Computed values

Formula; Space group; Case; Method; Result
AgZn2MnSe4; I-42m; calculated at 300 K; r2SCAN; "median mean free path of heat carriers 74 nm; κ-weighted median phonon speed 1.7 km/s; κ-weighted median phonon relaxation time 31 ps"
RuPSe; P21/c; -; HSE06+SOC; "S_undoped(600 K) 233 μV/K; S_undoped(900 K) 161 μV/K"